According to phonons alone in r2SCAN, at 300 K, BaHg2 (P6/mmm) has a r2SCAN electron mean free path at 300 K of 4.5 nm.

At the phonons alone in r2SCAN, at 300 K level, rhombohedral Li$_{2}$IrPd (R-3m) shows a r2SCAN electron mean free path at 300 K of 15.4 nm.

At the phonons alone in r2SCAN, at 300 K level, tetragonal Sc$_{2}$TcAg$_{2}$ (I4/mmm) shows a r2SCAN electron mean free path at 300 K of 6.9 nm.

At the phonons alone in r2SCAN, at 300 K level, trigonal Lu$_{3}$As$_{2}$Te (P-3m1) shows a r2SCAN electron mean free path at 300 K of 15.7 nm.

At the phonons alone in r2SCAN, at 300 K level, hexagonal Ti$_{2}$B$_{2}$C (P6$_{3}$/mmc) shows a r2SCAN electron mean free path at 300 K of 32.8 nm.

At the phonons alone in r2SCAN, at 300 K level, tetragonal RbCu$_{4}$Se$_{3}$ (P4/mmm) shows a r2SCAN electron mean free path at 300 K of 3.9 nm.

According to phonons alone in r2SCAN, at 300 K, orthorhombic LaThB$_{2}$N$_{2}$ (Amm2) has a r2SCAN electron mean free path at 300 K of 13.6 nm.

At the phonons alone in r2SCAN, at 300 K level, NiAs-type nickel polonide shows a r2SCAN electron mean free path at 300 K of 7.7 nm.

At the phonons alone in r2SCAN, at 300 K level, NaAu2 (Fd-3m) shows a r2SCAN electron mean free path at 300 K of 15.1 nm.

At the phonons alone in r2SCAN, at 300 K level, tetragonal ThZn$_{4}$ (I4/mmm) shows a r2SCAN electron mean free path at 300 K of 7.1 nm.

At the phonons alone in r2SCAN, at 300 K level, tetragonal CaNi$_{2}$SiP (I4mm) shows a r2SCAN electron mean free path at 300 K of 5.6 nm.

At the phonons alone in r2SCAN, at 300 K level, trigonal MgHfCdB$_{3}$ (P-3m1) shows a r2SCAN electron mean free path at 300 K of 19.4 nm.

At the phonons alone in r2SCAN, at 300 K level, tetragonal Sc$_{2}$MgRu (P4/mmm) shows a r2SCAN electron mean free path at 300 K of 14.3 nm.

According to phonons alone in r2SCAN, at 300 K, trigonal LiYCu$_{2}$P$_{2}$ (P-3m1) has a r2SCAN electron mean free path at 300 K of 26.4 nm.

At the phonons alone in r2SCAN, at 300 K level, hexagonal ScRuSi shows a r2SCAN electron mean free path at 300 K of 4.1 nm.

According to phonons alone in r2SCAN, at 300 K, tetragonal KAcNb$_{2}$O$_{6}$ (P4/mmm) has a r2SCAN electron mean free path at 300 K of 7.5 nm.

At the phonons alone in r2SCAN, at 300 K level, Sc2RhIr (P4/mmm) shows a r2SCAN electron mean free path at 300 K of 56.6 nm.

At the phonons alone in r2SCAN, at 300 K level, orthorhombic RbNa$_{2}$ (Imma) shows a r2SCAN electron mean free path at 300 K of 15.0 nm.

At the phonons alone in r2SCAN, at 300 K level, Ba4InSn3 (Pmm2) shows a r2SCAN electron mean free path at 300 K of 9.6 nm.

At the phonons alone in r2SCAN, at 300 K level, tetragonal LuPd$_{2}$Au (I4/mmm) shows a r2SCAN electron mean free path at 300 K of 28.3 nm.

At the phonons alone in r2SCAN, at 300 K level, trigonal Li$_{5}$In$_{2}$Al$_{2}$ (P-3m1) shows a r2SCAN electron mean free path at 300 K of 21.9 nm.

At the phonons alone in r2SCAN, at 300 K level, hexagonal Mg$_{2}$IrSi (P6$_{3}$/mmc) shows a r2SCAN electron mean free path at 300 K of 24.0 nm.

According to phonons alone in r2SCAN, at 300 K, orthorhombic Li$_{2}$PdPtH$_{2}$ (Pmmm) has a r2SCAN electron mean free path at 300 K of 29.8 nm.

According to phonons alone in r2SCAN, at 300 K, rhombohedral Li$_{2}$CuH (R-3m) has a r2SCAN electron mean free path at 300 K of 11.6 nm.